{"compound": "Ba8O2Pt", "space_group": "No. 12", "method": "r2SCAN+rVV10", "fractional change in magnetic moment per fractional change in volume": -0.14, "bulk modulus B [GPa]": 10.3}